Task: estimate the rev-vdW-DF2//r²SCAN+rVV10 result for the reaction O(surface) + 2 HBr(g) → 2 Br(surface) + H2O(g) on rearranged bare monoclinic ZrO2(001) after replacement of 2.8 O/nm² with 2 Br each (1.07 nm² surface cell) (remark: not checked against measurements; a rebuilt layer, which a real surface needn't reach).
Answer: mean differential reaction energy over the range from zero to this coverage -1.67 eV and coverage-averaged reaction energy, 0.9 nm⁻² → this coverage -1.13 eV

Q: What does rev-vdW-DF2//r²SCAN+rVV10 give for the reaction HF(g) → HF(surface, split or whole) on aminated monoclinic HfO2(001), with 3.8 bridging NH2 and 3.8 bridging OH per nm², after adsorbing 5.7 HF per nm² (1.05 nm² cell) (remark: not checked against measurements; a rebuilt layer, which a real surface needn't reach; the starting surface has a lower form)?
A: The mean differential reaction energy over the range from zero to this coverage is -1.73 eV and the coverage-averaged reaction energy, 3.8 nm⁻² → this coverage is -0.95 eV.

Task: estimate the r²SCAN+rVV10 result for the reaction HBr(g) → HBr(surface, split or whole) on Si3N4(10-10) (β phase, clean surface + 3.0 adsorbed HBr per nm²) (1.32 nm² surface cell) (remark: not checked against measurements; a rebuilt layer, which a real surface needn't reach).
Answer: mean differential reaction energy over the range from zero to this coverage -4.22 eV and coverage-averaged reaction energy, 2.3 nm⁻² → this coverage -3.80 eV

Q: What does r²SCAN+rVV10 give for the reaction S(g) → S(surface) on S/Al(100) with 18.9 S atoms nm⁻² adsorbed on the originally clean surface (1.27 nm² surface cell) (remark: this method missed its lab check; a rebuilt layer, which a real surface needn't reach)?
A: The mean differential reaction energy over the range from zero to this coverage is -5.12 eV.

Q: What does HSE06//r²SCAN+rVV10 give for the reaction HCl(g) → Cl(surface) + 1/2 H2(g) on germanium (100) surface, initially bare with p(2×2) buckled dimers, with 9.4 × 10¹⁴ Cl atoms/cm² adsorbed (1.28 nm² surface cell) (remark: r2SCAN+rVV10 missed its lab check on metals; a rebuilt layer, which a real surface needn't reach)?
A: The mean differential reaction energy over the range from zero to this coverage is -0.69 eV.

Q: What does HSE06//r²SCAN+rVV10 give for the reaction NH2(surface) + HCl(g) → Cl(surface) + NH3(g) on GaN(0001) with every outermost Ga singly capped (NH2:NH3 = 3:1), following NH2 → Cl ligand exchange at 8.6 nm⁻² (1.05 nm² surface cell) (remark: not checked against measurements; the polar slab has an unscreened field)?
A: The mean differential reaction energy over the range from zero to this coverage is -0.82 eV and the coverage-averaged reaction energy, 5.7 nm⁻² → this coverage is -0.49 eV.

Q: What does rev-vdW-DF2//r²SCAN+rVV10 give for the reaction 1/2 I2(g) → I(surface) on I adsorbed on clean Si(111)-2×2 (adatom and rest-atom structure), 2.6 atoms/nm² (1.53 nm² surface cell) (remark: r2SCAN+rVV10 missed its lab check on metals; a rebuilt layer, which a real surface needn't reach)?
A: The mean differential reaction energy over the range from zero to this coverage is -1.89 eV and the coverage-averaged reaction energy, 1.3 nm⁻² → this coverage is -1.85 eV.

Task: estimate the rev-vdW-DF2//r²SCAN+rVV10 result for the reaction O(surface) + F2(g) → 2 F(surface) + 1/2 O2(g) on rearranged form of fluorinated wurtzite ZnO(10-10), with F, after replacing 0.7 O per nm² by 2 F each (1.34 nm² cell) (remark: not checked against measurements).
Answer: mean differential reaction energy over the range from zero to this coverage -3.61 eV

Q: What does rev-vdW-DF2//r²SCAN+rVV10 give for the reaction H2O(g) → O(surface) + H2(g) on O/Ir(111) with 15.7 O atoms nm⁻² adsorbed on the originally clean surface (0.76 nm² surface cell) (remark: r2SCAN+rVV10 missed its lab check; a rebuilt layer, which a real surface needn't reach)?
A: The mean differential reaction energy over the range from zero to this coverage is 1.20 eV.

Task: estimate the RPBE//r²SCAN+rVV10 result for the reaction O(surface) + H2S(g) → S(surface) + H2O(g) on Al2O3 (amorphous, initially bare) after O → S substitution at 7.2 nm⁻² (1.11 nm² surface cell) (remark: not checked against measurements; a rebuilt layer, which a real surface needn't reach; one patch of a glass that a learned potential made).
Answer: mean differential reaction energy over the range from zero to this coverage 0.57 eV and coverage-averaged reaction energy, 5.4 nm⁻² → this coverage 0.77 eV

Task: estimate the r²SCAN+rVV10 result for the reaction 1/2 H2(g) → H(surface) on NbN(100) slab, initially bare, with H surface coverage of 7.7 atoms per square nanometre (0.78 nm² surface cell) (remark: not checked against measurements; a rebuilt layer, which a real surface needn't reach).
Answer: mean differential reaction energy over the range from zero to this coverage -0.10 eV and coverage-averaged reaction energy, 5.2 nm⁻² → this coverage -0.17 eV

Q: What does r²SCAN+rVV10 give for the reaction 1/2 F2(g) → F(surface) on HfN(100) slab, initially bare, with F surface coverage of 4.9 atoms per square nanometre (0.81 nm² surface cell) (remark: not checked against measurements; r2SCAN+rVV10's magnetism here may be an artefact)?
A: The mean differential reaction energy over the range from zero to this coverage is -5.50 eV and the coverage-averaged reaction energy, 2.5 nm⁻² → this coverage is -5.47 eV.

Task: estimate the HSE06//r²SCAN+rVV10 result for the reaction O(surface) + 1/2 S2(g) → S(surface) + 1/2 O2(g) on initially bare rutile SnO2(110), after replacing 1.6 O per nm² by S (1.29 nm² cell) (remark: not checked against measurements; sensitive to the slab's thickness).
Answer: mean differential reaction energy over the range from zero to this coverage 0.95 eV

Q: What does RPBE//r²SCAN+rVV10 give for the reaction HCl(g) → HCl(surface, split or whole) on clean (111) surface of Cu2O following HCl adsorption to a coverage of 0.8 molecules/nm² (1.24 nm² surface cell) (remark: not checked against measurements; a rebuilt layer, which a real surface needn't reach; its electronic state is in doubt)?
A: The mean differential reaction energy over the range from zero to this coverage is -1.96 eV.

Q: What does RPBE//r²SCAN+rVV10 give for the reaction OH(surface) + HF(g) → F(surface) + H2O(g) on MgO(111) pre-hydroxylated to 13.1 bridging OH/nm², with 13.1 OH/nm² subsequently displaced by F (0.92 nm² surface cell) (remark: not checked against measurements)?
A: The mean differential reaction energy over the range from zero to this coverage is -0.77 eV and the coverage-averaged reaction energy, 9.8 nm⁻² → this coverage is -0.52 eV.

Task: estimate the rev-vdW-DF2//r²SCAN+rVV10 result for the reaction HCl(g) → Cl(surface) + 1/2 H2(g) on Cl/Rh(111) with 4.0 Cl atoms nm⁻² adsorbed on the originally clean surface (0.75 nm² surface cell) (remark: r2SCAN+rVV10 missed its lab check; r2SCAN+rVV10's magnetism here may be an artefact).
Answer: mean differential reaction energy over the range from zero to this coverage -1.28 eV

Task: estimate the r²SCAN+rVV10 result for the reaction 1/2 F2(g) → F(surface) on initially bare Pd(111), after adsorbing 30.5 F per nm² (0.79 nm² cell) (remark: this method missed its lab check; a rebuilt layer, which a real surface needn't reach; its electronic state is in doubt; r2SCAN+rVV10's magnetism here may be an artefact).
Answer: mean differential reaction energy over the range from zero to this coverage -2.13 eV and coverage-averaged reaction energy, 22.9 nm⁻² → this coverage -2.06 eV

Q: What does HSE06//r²SCAN+rVV10 give for the reaction HF(g) → F(surface) + 1/2 H2(g) on hexagonal 4H-SiC(11-20), initially bare, with F adsorbed at 14.9 per nm² (1.07 nm² surface cell) (remark: r2SCAN+rVV10 missed its lab check on metals; a rebuilt layer, which a real surface needn't reach)?
A: The mean differential reaction energy over the range from zero to this coverage is -1.37 eV.

Q: What does HSE06//r²SCAN+rVV10 give for the reaction O(surface) + Br2(g) → 2 Br(surface) + 1/2 O2(g) on SrO-terminated tetragonal SrTiO3(001), initially bare, with 2.5 O per nm² each replaced by 2 Br (1.21 nm² surface cell) (remark: not checked against measurements; a rebuilt layer, which a real surface needn't reach)?
A: The mean differential reaction energy over the range from zero to this coverage is -1.64 eV.

Task: estimate the RPBE//r²SCAN+rVV10 result for the reaction HBr(g) → Br(surface) + 1/2 H2(g) on Br/Nb(110) with 9.8 Br atoms nm⁻² adsorbed on the originally clean surface (0.92 nm² surface cell) (remark: r2SCAN+rVV10 missed its lab check).
Answer: mean differential reaction energy over the range from zero to this coverage -1.47 eV

Task: estimate the RPBE//r²SCAN+rVV10 result for the reaction 1/2 F2(g) → F(surface) on initially bare GaAs(110), after adsorbing 4.4 F per nm² (1.35 nm² cell) (remark: r2SCAN+rVV10 missed its lab check on metals; a rebuilt layer, which a real surface needn't reach).
Answer: mean differential reaction energy over the range from zero to this coverage -3.08 eV and coverage-averaged reaction energy, 3.0 nm⁻² → this coverage -2.80 eV

Q: What does RPBE//r²SCAN+rVV10 give for the reaction H(g) → H(surface) on initially bare ZrN(100), after adsorbing 7.2 H per nm² (0.84 nm² cell) (remark: not checked against measurements; a rebuilt layer, which a real surface needn't reach)?
A: The mean differential reaction energy over the range from zero to this coverage is -2.15 eV.

Task: estimate the r²SCAN+rVV10 result for the reaction O(surface) + F2(g) → 2 F(surface) + 1/2 O2(g) on rearranged form of fluorinated hexagonal La2O3(0001), with F, after replacing 1.7 O per nm² by 2 F each (1.20 nm² cell) (remark: not checked against measurements).
Answer: mean differential reaction energy over the range from zero to this coverage -5.32 eV

Q: What does RPBE//r²SCAN+rVV10 give for the reaction OH(surface) + HCl(g) → Cl(surface) + H2O(g) on α-quartz SiO2(10-10) with 7.6 vicinal silanols per nm², after replacing 2.3 OH per nm² by Cl (1.31 nm² surface cell) (remark: not checked against measurements)?
A: The mean differential reaction energy over the range from zero to this coverage is 0.51 eV and the coverage-averaged reaction energy, 0.8 nm⁻² → this coverage is 0.50 eV.